formula	symmetry	functional	remark	net magnetic moment [μB per atom]
Rh3PbSn2	P-62m, #189	r²SCAN	-	0.00
thallium orthosilicate	I-4, #82	r²SCAN	-	0.00
LiW3O9	P-3m1, #164	r²SCAN	-	0.00
Ag2SrSnSe4	I222, #23	r²SCAN+rVV10	-	0.00
Na2CuP	Cmcm, #63	rev-vdW-DF2	-	0.00
HfGe3	Cmcm	LDA	-	0.00
Cs2TlBi	Fm-3m, #225	r²SCAN+rVV10	-	0.00
PrMgAu2	P63/mmc	r²SCAN	4f moments left out	0.00
ZrNbB2P	P3m1, #156	r²SCAN	-	0.00
Li2MnSn	F-43m, #216	r²SCAN	-	0.00
Ta6NbAl	I212121, #24	r²SCAN	-	0.00
Cd4PI5	Pmm2, #25	r²SCAN+rVV10	-	0.00
YBiI6	P-31m	r²SCAN	-	0.00
Be3B	Cmcm, #63	r²SCAN+rVV10	-	0.00
nickel(II) hydroxide	Cm, #8	r²SCAN	-	0.00
SrZnH	Cmcm	r²SCAN+rVV10	-	0.00